Simulation summary

When Clᵢ in 3C-SiC ([defect] = 1×10²⁰ cm⁻³, q = +1, ignoring scattering from mobile carriers) is calculated with r²SCAN + T-matrix and Boltzmann transport (remark: this method missed its lab check on dopants that give free carriers; the defect's scattering is probably a little low; may not be converged in the phonon mesh), the lattice thermal conductivity κL at room temperature with the defect modeled as a massless force-constant perturbation is 313 W m⁻¹ K⁻¹.